DFT results

Calculations on the (11$\bar{2}$0) surface of trigonal In$_4$NP$_3$ in P3m1, #156 (6.0 Å film) with BEEF-vdW yield an electron affinity χ of 4.6 eV.
With DFT-LDA, we obtain for a neutral Se-on-S antisite in a sheet of Pb3CdSSe3 (32-atom cell) (remark: doubtful) an electron affinity χ of 3.9 eV.
With r2SCAN+rVV10, we obtain for the (010) surface of NaO in Immm (4.8 Å film) an electron affinity χ of 1.8 eV.
With HSE06 hybrid DFT, we obtain for the (010) surface of monoclinic AgInSeTe in Cc, #9 (8.8 Å film) an electron affinity χ of 4.1 eV.
With r2SCAN meta-GGA, we obtain for the (100) surface of tetragonal strontium hydride fluoride in P4/nmm, #129 (14.3 Å film) an electron affinity χ of 0.6 eV.
With HSE06 hybrid DFT, we obtain for the (100) surface of Cs2Sb in Pnma (16.0 Å film) an electron affinity χ of 1.1 eV.
With HSE06 hybrid DFT, we obtain for the (11$\bar{2}$0) surface of trigonal ordered Cs$_{0.5}$Rb$_{0.5}$CdP in P$\bar{3}$m1, #164 (11.0 Å film) an electron affinity χ of 2.5 eV.
With N12-SX, we obtain for the (11-20) surface of FrScSe2 in P63/mmc (10.0 Å film) an electron affinity χ of 1.7 eV.
With DFT-LDA, we obtain for the (110) surface of monoclinic Cs$_2$ZrCl$_4$Br$_2$ in C2/m, #12 (12.7 Å film) an electron affinity χ of 2.9 eV.
Calculations on the (11$\bar{2}$0) surface of trigonal ordered Ga$_{0.75}$Al$_{0.25}$P$_{0.25}$As$_{0.75}$ in P3m1, #156 (5.9 Å film) with HISS+SOC yield an electron affinity χ of 4.3 eV.
Calculations on the (100) surface of orthorhombic ordered InP$_{0.25}$As$_{0.75}$ in Pmn2$_1$, #31 (4.3 Å film) with PBEsol+D3 yield an electron affinity χ of 3.7 eV.
Calculations on a sheet of CuAlTe2 in Pm (2 layers) with TASK yield an electron affinity χ of 2.5 eV.
With HSE06 hybrid DFT, we obtain for the (010) surface of orthorhombic Cd$_2$HgSSe$_2$ in Cmc2$_1$, #36 (11.0 Å film) an electron affinity χ of 4.4 eV.
Calculations on the (100) surface of tetragonal Zn$_2$GaPN$_4$ in I$\bar{4}$, #82 (4.5 Å film) with DFT (PBEsol) yield an electron affinity χ of 4.8 eV.
With mTASK, we obtain for the (11-20) surface of MgCd3S3Se in P3m1 (10.4 Å film) an electron affinity χ of 2.6 eV.
Calculations on the (100) surface of orthorhombic Ag$_2$GeS$_2$Se in Cmc2$_1$, #36 (11.8 Å film) with r2SCAN meta-GGA yield an electron affinity χ of 4.3 eV.
With HISS, we obtain for the (100) surface of tetragonal KNaGdTaO$_5$ in P4/nmm, #129 (11.3 Å film) an electron affinity χ of 0.8 eV.
With HISS+SOC, we obtain for the (10$\bar{1}$1) surface of rhombohedral SrCa$_8$Bi$_6$ in R$\bar{3}$, #148 (14.8 Å film) an electron affinity χ of 2.7 eV.
With HSE06 hybrid DFT, we obtain for the (110) surface of monoclinic TlInF$_3$ in C2/m, #12 (16.7 Å film) an electron affinity χ of 3.0 eV.
With DFT (PBEsol), we obtain for a (100)-oriented slab of Rb$_2$NiH$_4$ (about 9 Å thick (on the ordered crystal's own axes)) an electron affinity χ of 2.0 eV.
Calculations on the (100) surface of orthorhombic Li$_4$CuNBr$_2$ in Immm, #71 (7.3 Å film) with DFT (PBEsol) yield an electron affinity χ of 3.1 eV.
With HSE06 hybrid DFT, we obtain for the (010) surface of orthorhombic rubidium metavanadate in Pbcm, #57 (5.7 Å film) an electron affinity χ of 2.6 eV.
Calculations on the (010) surface of monoclinic K$_2$PbSn$_2$Se$_4$ in C2/m, #12 (4.2 Å film) with DFT-LDA yield an electron affinity χ of 3.5 eV.
Calculations on the (001) surface of Sc4O5 in I4/m (4.3 Å film) with HSE06 hybrid DFT yield an electron affinity χ of 2.4 eV.
Calculations on the (101) surface of tetragonal Rb$_2$OsO$_4$ in I$\bar{4}$2m, #121 (15.2 Å film) with r2SCAN meta-GGA yield an electron affinity χ of 2.7 eV.
With r2SCAN+rVV10, we obtain for substitutional silicon on the bismuth site in a sheet of SrBiSe$_2$F (1 in 4) (remark: doubtful) an electron affinity χ of 4.5 eV.
Calculations on the (010) surface of SrWO4 in Cmc21 (14.5 Å film) with mBEEF yield an electron affinity χ of 4.4 eV.
With vdW-DF2, we obtain for a (100)-oriented slab of SrZnAsF (about 8 Å thick, with P for the outermost As) an electron affinity χ of 3.1 eV.
With DFT-LDA, we obtain for the (10$\bar{1}$0) surface of rhombohedral cesium dibromoiodide in R$\bar{3}$m, #166 (7.4 Å film) an electron affinity χ of 4.3 eV.
Calculations on the (110) surface of MgSbSe2Br in C2/m (11.3 Å film) with LAK yield an electron affinity χ of 4.0 eV.
With mTASK, we obtain for the (100) surface of orthorhombic Al$_2$BP$_3$ in Imm2, #44 (3.6 Å film) an electron affinity χ of 3.2 eV.
Calculations on the (11-20) surface of BeCdZnTe3 in P3m1 (4.3 Å film) with HSE12 yield an electron affinity χ of 2.7 eV.